Simulation summary

- Sc8Ga2Si in C2/m: DFT-r2SCAN average volume of scandium atoms by Bader partitioning 15.9 Å³, average volume of gallium atoms by Bader partitioning 35.1 Å³, average volume of silicon atoms by Bader partitioning 36.7 Å³
- Mg2AgZn in Pmmm, no. 47: DFT-r2SCAN DOS at EF 0.27 per eV per atom
- Cs2KTaTe4 in I-42m: r2SCAN+rVV10 electric field gradient (EFG) Vzz at tellurium nuclei 3.16 ×10²¹ V/m², ηQ(Te) 0.32
- YIr3Cu2 in P6/mmm: DFT-r2SCAN 4d-projected local density of states at the Fermi level per eV per yttrium atom 0.14, 5d-projected local density of states at the Fermi level per eV per iridium atom 0.90, 3d-projected local density of states at the Fermi level per eV per copper atom 0.20
- Ag2MoO5 in C2/c: DFT-r2SCAN E_hull 75 meV per atom, cohesive energy per atom 4.27 eV per atom, D_calc 5.30 g/cm³
- La2CuSn in P21/m, no. 11: DFT-r2SCAN minimum Cu–Sn interatomic distance 2.78 Å, minimum La–Cu interatomic distance 3.14 Å
- CsTlCl2 in R-3m, no. 166: r2SCAN+rVV10 effective mass of electrons in the (001) plane 0.47 m₀, effective electron mass in the c direction 0.63 m₀
- Li6Mg3Tl in P21/m, no. 11: DFT-r2SCAN number of electrons in occupied 6s states per Tl atom 1.6, DOS-weighted average of E − EF over occupied Tl 6s states -6.57 eV, number of electrons in occupied 6p states per Tl atom 3.1, DOS-weighted average of E − EF over occupied Tl 6p states -1.59 eV
- Hf6Sb2As in P-62m, no. 189: DFT-r2SCAN enthalpy of formation -0.62 eV per atom
- Li2AgIBr2 in Cmc21, no. 36: DFT-HSE06 theoretical E_gap 4.22 eV
- La12Ni6P in Im-3, no. 204: DFT-r2SCAN wavelength of the reflectance dip 480 nm, reflectance at the local minimum of the reflection spectrum 49 %
- BiIn2Se4 in P4/nnc, no. 126: r2SCAN+rVV10 shifted to the HSE06 gap theoretical optical absorption onset relative to Eg 0.31 eV, optical absorption edge at 10 μm⁻¹ (direct transitions only) 2.73 eV, coefficient of direct absorption for 589 nm light 0.00 per μm, η_max of an ideal 0.5 μm thick solar cell (direct transitions only) 9.8 %